compound & space group & system & method & result \\
\hline
MgMoN2 & P63/mmc & +4.5% shear strain between [11-20] and [0001] & hybrid DFT (HSE06) & average nearest-neighbour interatomic distance 2.084 Å; minimum first-shell coordination distance d$_{min}$ of Mo 2.082 Å; longest Mo bond length in the first coordination shell 2.121 Å \\
Hf$_2$CAs & P6$_3$/mmc & +2% equibiaxial strain in (0001), other strain components zero & DFT (r2SCAN) & average nearest-neighbour interatomic distance 2.467 Å; minimum first-shell coordination distance d$_{min}$ of Hf 2.376 Å; longest Hf bond length in the first coordination shell 2.376 Å \\
Au$_3$Cd$_4$ & I4/mmm & lattice parameters set to Au$_3$Ag$_4$ values & DFT (r2SCAN) & average nearest-neighbour interatomic distance 2.814 Å; mean distance between the cadmium site and the 10 closest atoms 2.878 Å \\
CuTi4Al5 & P4/mmm & +2.25% shear strain between [001] and [110] & DFT (r2SCAN) & average nearest-neighbour interatomic distance 2.717 Å; minimum first-shell coordination distance d$_{min}$ of Al 2.535 Å; longest Al bond length in the first coordination shell 2.883 Å \\